Calculated properties

The reaction Mo(NMe2)4 → Mo(NMe2)3* + NMe2* (Mo(NMe2)4 = tetrakis(dimethylamido)molybdenum) on bare Ru(0001) (1.01 nm² cell) was studied in r2SCAN+rVV10 (remark: a structure isn't fully relaxed; crowded by its periodic images), where its Mo–N separation at the saddle point for the bond that breaks equals 2.81 angstrom and its lower limit of the transition-state imaginary frequency equals 68 cm⁻¹.
O vacancy with 2 added F atoms near the amorphous HfO2/amorphous In3GaZn2O8 interface (2.9 Å into the amorphous In3GaZn2O8 from interface 1) was studied in HISS (remark: one site in one model; includes a wider rearrangement of the stack; a lower structure may be missing; not checked against measurements), where its Eb relative to 2 free F atoms (positive if bound), EF at the VBM of a-In3GaZn2O8 equals 3.65 eV and its E_bind(2 F) referenced to free atoms, positive for binding, at EF = midgap of a-In3GaZn2O8 equals 6.84 eV.
Within r2SCAN-D4//ωB97X-D3(BJ), the gas-phase dissociative ionization e⁻ + GeH2(iPr) → GeH2 + iPr⁺ + 2 e⁻ (remark: not checked against measurements) is found to have a thermodynamic threshold energy at 0 K of 9.28 eV.
Within r2SCAN+rVV10, MoO2Cl2 adsorbed on a full inhibitor layer of methoxytrimethylsilane (bound by SiMe3(OMe) → SiC4H11O* + ½ H2; 2.6 per nm²) on clean (110) facet of Mo (1.54 nm² cell) (remark: not checked against measurements) is found to have a molecular E_ads, negative for exothermic adsorption of -4.60 eV.